First-principles data

L12 PdCu3 (Pm-3m), +1.6% biaxial strain in the (001) plane / DFT-r2SCAN / calculated bandgap energy: 0.00 eV [observed: unstrained PdCu3 (Fm-3m): band gap = 0 eV (a metal, no gap)]